DFT results

Task: estimate the HSE06 result for the (100) surface of SrLa2S2F4 [I4/mmm] (6.0 Å film).
Answer: ionization energy 5.0 eV

Task: estimate the HSE06 result for the (001) surface plane of SnRh8 [No. 139] (t_film = 5.8 Å).
Answer: calculated band gap 0.0 eV